Computed values

Calculations on hole transport in LiClO₄ (#62) with HSE06+SOC yield a max. power factor/τ (T = 300 K) of 15 ×10¹⁰ W/(m K² s), a max. power factor/τ (T = 600 K) of 23 ×10¹⁰ W/(m K² s) and a max. power factor/τ (T = 900 K) of 24 ×10¹⁰ W/(m K² s).

With r2SCAN+SOC, we obtain for hole transport in AlTaO₄ (#12) a max. power factor/τ (T = 300 K) of 13 ×10¹⁰ W/(m K² s), a max. power factor/τ (T = 600 K) of 24 ×10¹⁰ W/(m K² s) and a max. power factor/τ (T = 900 K) of 29 ×10¹⁰ W/(m K² s).

With HSE06+SOC, we obtain for n-type conduction in Sr₂GaTaO₆ (#87) a max. power factor/τ (T = 300 K) of 10 ×10¹⁰ W/(m K² s), a max. power factor/τ (T = 600 K) of 30 ×10¹⁰ W/(m K² s) and a max. power factor/τ (T = 900 K) of 44 ×10¹⁰ W/(m K² s).

With HSE06+SOC, we obtain for n-type conduction in BaNi₂S₄ (#11) a max. power factor/τ (T = 300 K) of 6.8 ×10¹⁰ W/(m K² s), a max. power factor/τ (T = 600 K) of 17 ×10¹⁰ W/(m K² s) and a max. power factor/τ (T = 900 K) of 26 ×10¹⁰ W/(m K² s).

Calculations on hole transport in AgTeO₃ (#11) with HSE06+SOC yield a max. power factor/τ (T = 300 K) of 8.6 ×10¹⁰ W/(m K² s), a max. power factor/τ (T = 600 K) of 15 ×10¹⁰ W/(m K² s) and a max. power factor/τ (T = 900 K) of 17 ×10¹⁰ W/(m K² s).

With r2SCAN+SOC, we obtain for electrons in Er2NiAs2 (P63/mmc) (remark: The undoped crystal's own electrons and holes change the coefficient by 10 μV/K or more up to 10²¹ per cm³ at 300 K, up to 10²¹ at 600 K and up to 10²¹ at 900 K, and the second set's often at heavier doping and lower temperature too. Those values hang on the overlap, and on giving electrons and holes the same relaxation time. r2SCAN can close a real gap. In the DFT code and without spin-orbit coupling, HSE06 gives these bands no gap) a max. power factor/τ (T = 300 K) of 3.5 ×10¹⁰ W/(m K² s), a max. power factor/τ (T = 600 K) of 8.8 ×10¹⁰ W/(m K² s) and a max. power factor/τ (T = 900 K) of 13 ×10¹⁰ W/(m K² s).

Calculations on hole transport in Sr₄Zr₃O₁₀ (#139) with HSE06+SOC yield a max. power factor/τ (T = 300 K) of 12 ×10¹⁰ W/(m K² s), a max. power factor/τ (T = 600 K) of 26 ×10¹⁰ W/(m K² s) and a max. power factor/τ (T = 900 K) of 37 ×10¹⁰ W/(m K² s).

Calculations on n-type conduction in CuHgInTe₃ (#8) with HSE06+SOC yield a peak relaxation-time-normalized power factor at 600 K with S at least 100 μV K⁻¹ in absolute value of 2.2 ×10¹⁰ W/(m K² s).

Calculations on hole transport in ordered Mg₀.₂₅Cd₀.₇₅O (#65) with HSE06+SOC yield a max. power factor/τ (T = 300 K) of 54 ×10¹⁰ W/(m K² s), a max. power factor/τ (T = 600 K) of 110 ×10¹⁰ W/(m K² s) and a max. power factor/τ (T = 900 K) of 160 ×10¹⁰ W/(m K² s).

With hybrid DFT (HSE06), we obtain for hole transport in NaErS₂ (#166) a peak relaxation-time-normalized power factor at 300 K with S at least 100 μV K⁻¹ in absolute value of 16 ×10¹⁰ W/(m K² s).

With HSE06+SOC, we obtain for hole transport in ordered AuBSe₀.₅S₁.₅ (#5) a max. power factor/τ (T = 300 K) of 9.9 ×10¹⁰ W/(m K² s), a max. power factor/τ (T = 600 K) of 27 ×10¹⁰ W/(m K² s) and a max. power factor/τ (T = 900 K) of 41 ×10¹⁰ W/(m K² s).

Calculations on hole transport in LiNdGe (#189) with hybrid DFT (HSE06) yield a peak relaxation-time-normalized power factor at 600 K with S at least 100 μV K⁻¹ in absolute value of 31 ×10¹⁰ W/(m K² s).

With HSE06+SOC, we obtain for n-type conduction in Cu₃NbSe₃S (#160) a max. power factor/τ (T = 300 K) of 14 ×10¹⁰ W/(m K² s), a max. power factor/τ (T = 600 K) of 33 ×10¹⁰ W/(m K² s) and a max. power factor/τ (T = 900 K) of 44 ×10¹⁰ W/(m K² s).

Calculations on hole transport in CaAlH₅ (#14) with r2SCAN+SOC yield a max. power factor/τ (T = 300 K) of 6.2 ×10¹⁰ W/(m K² s), a max. power factor/τ (T = 600 K) of 16 ×10¹⁰ W/(m K² s) and a max. power factor/τ (T = 900 K) of 24 ×10¹⁰ W/(m K² s).

With r2SCAN+SOC, we obtain for n-type conduction in half-Heusler HfIrSb (#216) a peak relaxation-time-normalized power factor at 300 K with S at least 100 μV K⁻¹ in absolute value of 1.7 ×10¹⁰ W/(m K² s).

With r2SCAN+SOC, we obtain for hole transport in Na₂BO₂(OH) (#62) a max. power factor/τ (T = 300 K) of 16 ×10¹⁰ W/(m K² s), a max. power factor/τ (T = 600 K) of 25 ×10¹⁰ W/(m K² s) and a max. power factor/τ (T = 900 K) of 25 ×10¹⁰ W/(m K² s).

With r2SCAN+SOC, we obtain for electrons in Sr6GeO8 (Fm-3m) a max. power factor/τ (T = 300 K) of 2.6 ×10¹⁰ W/(m K² s), a max. power factor/τ (T = 600 K) of 7.2 ×10¹⁰ W/(m K² s) and a max. power factor/τ (T = 900 K) of 13 ×10¹⁰ W/(m K² s).

Calculations on electrons in ErPdSb (F-43m) with r2SCAN+SOC (remark: The undoped crystal's own electrons and holes change the coefficient by 10 μV/K or more up to 10¹⁸ per cm³ at 300 K, up to 10²⁰ at 600 K and up to 10²⁰ at 900 K, and the second set's often at heavier doping and lower temperature too. Those values, of which some even have their sign reversed, hang on the gap, and on giving electrons and holes the same relaxation time. In the DFT code and without spin-orbit coupling, HSE06 gives these bands a gap of 0.43 eV) yield a max. power factor/τ (T = 300 K) of 22 ×10¹⁰ W/(m K² s), a max. power factor/τ (T = 600 K) of 54 ×10¹⁰ W/(m K² s) and a max. power factor/τ (T = 900 K) of 90 ×10¹⁰ W/(m K² s).

With r2SCAN+SOC, we obtain for hole transport in half-Heusler HoPtSb (remark: The undoped crystal's own electrons and holes change the coefficient by 10 μV/K or more up to 10¹⁹ per cm³ at 600 K and up to 10¹⁹ at 900 K, and the second set's often at heavier doping and lower temperature too. Those values hang on the gap, and on giving electrons and holes the same relaxation time. In the DFT code and without spin-orbit coupling, HSE06 gives these bands a gap of 0.74 eV) a max. power factor/τ (T = 300 K) of 3.6 ×10¹⁰ W/(m K² s), a max. power factor/τ (T = 600 K) of 11 ×10¹⁰ W/(m K² s) and a max. power factor/τ (T = 900 K) of 25 ×10¹⁰ W/(m K² s).

Calculations on hole transport in Ba₂Ca₂Bi₂Se (#139) with r2SCAN+SOC (remark: The undoped crystal's own electrons and holes change the coefficient by 10 μV/K or more up to 10¹⁸ per cm³ at 600 K and up to 10¹⁹ at 900 K, and the second set's often at heavier doping and lower temperature too. Those values hang on the gap, and on giving electrons and holes the same relaxation time. r2SCAN usually makes a gap too narrow. HSE06 gives these bands a gap of 0.45 eV) yield a max. power factor/τ (T = 300 K) of 6.3 ×10¹⁰ W/(m K² s), a max. power factor/τ (T = 600 K) of 13 ×10¹⁰ W/(m K² s) and a max. power factor/τ (T = 900 K) of 18 ×10¹⁰ W/(m K² s).

With r2SCAN+SOC, we obtain for hole transport in AuAsTe (#29) (remark: The undoped crystal's own electrons and holes change the coefficient by 10 μV/K or more up to 10¹⁸ per cm³ at 600 K and up to 10¹⁹ at 900 K, and the second set's often at heavier doping and lower temperature too. Those values, of which some even have their sign reversed, hang on the gap, and on giving electrons and holes the same relaxation time. r2SCAN usually makes a gap too narrow. HSE06 gives these bands a gap of 0.72 eV) a max. power factor/τ (T = 300 K) of 16 ×10¹⁰ W/(m K² s), a max. power factor/τ (T = 600 K) of 41 ×10¹⁰ W/(m K² s) and a max. power factor/τ (T = 900 K) of 66 ×10¹⁰ W/(m K² s).

With r2SCAN+SOC, we obtain for electrons in Zn4BeS5 (I-4m2) a max. power factor/τ (T = 300 K) of 2.5 ×10¹⁰ W/(m K² s), a max. power factor/τ (T = 600 K) of 9.6 ×10¹⁰ W/(m K² s) and a max. power factor/τ (T = 900 K) of 21 ×10¹⁰ W/(m K² s).

Calculations on electrons in Rb2PtH4 (P42/mnm) with HSE06+SOC yield a max. power factor/τ (T = 300 K) of 19 ×10¹⁰ W/(m K² s), a max. power factor/τ (T = 600 K) of 34 ×10¹⁰ W/(m K² s) and a max. power factor/τ (T = 900 K) of 43 ×10¹⁰ W/(m K² s).

With r2SCAN+SOC, we obtain for electrons in half-Heusler LiInSn (F-43m) (remark: The undoped crystal's own electrons and holes change the coefficient by 10 μV/K or more up to 10²⁰ per cm³ at 300 K, up to 10²⁰ at 600 K and up to 10²⁰ at 900 K, and the second set's often at heavier doping and lower temperature too. Those values hang on the overlap, and on giving electrons and holes the same relaxation time. r2SCAN can close a real gap. HSE06 gives these bands no gap) a max. power factor/τ (T = 300 K) of 14 ×10¹⁰ W/(m K² s), a max. power factor/τ (T = 600 K) of 54 ×10¹⁰ W/(m K² s) and a max. power factor/τ (T = 900 K) of 110 ×10¹⁰ W/(m K² s).

With r2SCAN+SOC, we obtain for hole transport in Y₂Mo₃O₁₂ (#32) (remark: The holes are so heavy that they may hop rather than move in bands, which the calculation assumes) a max. power factor/τ (T = 300 K) of 1.7 ×10¹⁰ W/(m K² s), a max. power factor/τ (T = 600 K) of 2.5 ×10¹⁰ W/(m K² s) and a max. power factor/τ (T = 900 K) of 2.8 ×10¹⁰ W/(m K² s).

With r2SCAN+SOC, we obtain for hole transport in BeP₂ (#15) (remark: The undoped crystal's own electrons and holes change the coefficient by 10 μV/K or more up to 10¹⁸ per cm³ at 900 K, and the second set's often at heavier doping and lower temperature too. Those values hang on the gap, and on giving electrons and holes the same relaxation time. r2SCAN usually makes a gap too narrow. HSE06 gives these bands a gap of 1.53 eV) a peak relaxation-time-normalized power factor at 300 K with S at least 100 μV K⁻¹ in absolute value of 9.3 ×10¹⁰ W/(m K² s).

Calculations on hole transport in BaSnV₂O₈ (#12) with r2SCAN+SOC yield a max. power factor/τ (T = 300 K) of 9.9 ×10¹⁰ W/(m K² s), a max. power factor/τ (T = 600 K) of 21 ×10¹⁰ W/(m K² s) and a max. power factor/τ (T = 900 K) of 26 ×10¹⁰ W/(m K² s).

Calculations on hole transport in Bi₃InS₆ (#36) with r2SCAN+SOC (remark: The undoped crystal's own electrons and holes change the coefficient by 10 μV/K or more up to 10¹⁸ per cm³ at 900 K, and the second set's often at heavier doping and lower temperature too. Those values hang on the gap, and on giving electrons and holes the same relaxation time. r2SCAN usually makes a gap too narrow. HSE06 gives these bands a gap of 1.46 eV) yield a max. power factor/τ (T = 300 K) of 25 ×10¹⁰ W/(m K² s), a max. power factor/τ (T = 600 K) of 33 ×10¹⁰ W/(m K² s) and a max. power factor/τ (T = 900 K) of 38 ×10¹⁰ W/(m K² s).

Calculations on hole transport in ordered CaSe₀.₇₅S₀.₂₅ (#123) with HSE06+SOC yield a max. power factor/τ (T = 300 K) of 5.5 ×10¹⁰ W/(m K² s), a max. power factor/τ (T = 600 K) of 13 ×10¹⁰ W/(m K² s) and a max. power factor/τ (T = 900 K) of 22 ×10¹⁰ W/(m K² s).

Calculations on holes in YPSe4 (P-1) with r2SCAN+SOC yield a max. power factor/τ (T = 300 K) of 13 ×10¹⁰ W/(m K² s), a max. power factor/τ (T = 600 K) of 20 ×10¹⁰ W/(m K² s) and a max. power factor/τ (T = 900 K) of 25 ×10¹⁰ W/(m K² s).

Calculations on hole transport in ordered CuInTe₀.₅S₁.₅ (#5) with r2SCAN+SOC (remark: The undoped crystal's own electrons and holes change the coefficient by 10 μV/K or more up to 10¹⁹ per cm³ at 600 K and up to 10²⁰ at 900 K, and the second set's often at heavier doping and lower temperature too. Those values, of which some even have their sign reversed, hang on the gap, and on giving electrons and holes the same relaxation time. r2SCAN usually makes a gap too narrow. HSE06 gives these bands a gap of 1.01 eV) yield a max. power factor/τ (T = 300 K) of 16 ×10¹⁰ W/(m K² s), a max. power factor/τ (T = 600 K) of 44 ×10¹⁰ W/(m K² s) and a max. power factor/τ (T = 900 K) of 62 ×10¹⁰ W/(m K² s).

With r2SCAN+SOC, we obtain for n-type conduction in Bi₃AsS₆ (#11) (remark: The undoped crystal's own electrons and holes change the coefficient by 10 μV/K or more up to 10¹⁸ per cm³ at 600 K and up to 10¹⁹ at 900 K, and the second set's often at heavier doping and lower temperature too. Those values hang on the gap, and on giving electrons and holes the same relaxation time. r2SCAN usually makes a gap too narrow. HSE06 gives these bands a gap of 0.95 eV) a max. power factor/τ (T = 300 K) of 5.1 ×10¹⁰ W/(m K² s), a max. power factor/τ (T = 600 K) of 11 ×10¹⁰ W/(m K² s) and a max. power factor/τ (T = 900 K) of 13 ×10¹⁰ W/(m K² s).